Simulation summary

SrMgAl4 (space group P6/mmm)
functional: vdW-DF-cx
E_form: -0.20 eV per atom